Ti on Ga's site with added H near the interface of amorphous Al2O3 on β-Ga2O3(-201) (interface 1, 2.3 Å deep in β-Ga2O3) was studied in r²SCAN (remark: one site in one model; its depth differs with its charge; not checked against measurements), where its binding energy (positive if bound) relative to interstitial H 4.3 Å into the β-Ga2O3 (Fermi level at the VBM of β-Ga2O3) equals -0.06 eV, its binding energy (positive if bound) relative to interstitial H 4.3 Å into the β-Ga2O3 (Fermi level at mid-gap of β-Ga2O3) equals -0.06 eV and its binding energy (positive if bound) relative to interstitial H 4.3 Å into the β-Ga2O3 (Fermi level at the CBM of β-Ga2O3) equals 0.10 eV.